Simulation summary

[PBE] layered hexagonal scandium nitride, (11-20) facet, 9.2 Å thick: γ_surf = 1.40 J m-2
[PET-OMAD-S (machine-learned potential)] Sr3Zn6Sb5As in P31m: VRH shear modulus G = 16.01 GPa, VRH Young's modulus = 43.27 GPa, highest Γ-point phonon frequency of the simulation cell = 190.5 cm-1, SrZn2Sb2–SrZn2As2 mixing energy (P-3m1 endmembers as reference) = 4.638 meV atom⁻¹, Poisson's ratio (Hill) = 0.351, polycrystalline P-wave velocity = 3.470 km/s
[MACE-MPA-0 (machine-learned potential)] SnSi3Ge4 in P3m1, neutral Si vacancy (next to 4 Si), 32-atom cell, from the pure elements: energy of formation = 2.15 eV
[PBE] Ga4PAs3 in I-42m, neutral As vacancy (site 2 of 2), 32-atom cell: mean radial displacement of the defect's first coordination shell (positive outward) = -0.097 Å, displacement d_max of the most displaced host atom = 0.527 Å